CsPSO6 (P21/m) / r2SCAN+rVV10 / incompressibility 42 GPa